Calculated properties

We ran HSE06 on ordered In0.5Al0.25Ga0.25S0.5Te0.5 (Pm, no. 6) and found that its calculated band gap is 1.28 eV.

When PdIr (P4/mmm, no. 123) is calculated with HISS, the calculated band gap is 0.00 eV.